DFT (r2SCAN) gives the Ta-Nb compound Ta4Nb3 in R-3m, #166 (remark: metallic, and in good metals electrons carry most of the heat) an electronic part of the thermal conductivity at room temperature derived from the electrical resistivity via the W–F law of 37 W/(m·K), a Pugh ratio (K/G) of 3.62, a speed of sound (longitudinal) of 4.46 km s⁻¹, a shear wave velocity of 2.00 km s⁻¹, a mean sound velocity vm of 2.26 km s⁻¹, a Debye temperature θD of 256 K and a lower limit of lattice thermal conductivity of 0.68 W/(m·K).
DFT (r2SCAN) predicts that Li4Sm3Ge4 (lithium samarium germanide) in Immm, #71 (remark: metallic, and in good metals electrons carry most of the heat) has an electronic part of the thermal conductivity at room temperature derived from the electrical resistivity via the W–F law of 18 W/(m·K), a Pugh ratio (K/G) of 1.26, a speed of sound (longitudinal) of 4.69 km s⁻¹, a shear wave velocity of 2.92 km s⁻¹, a mean sound velocity vm of 3.21 km s⁻¹, a Debye temperature θD of 355 K and a lower limit of lattice thermal conductivity of 0.81 W/(m·K).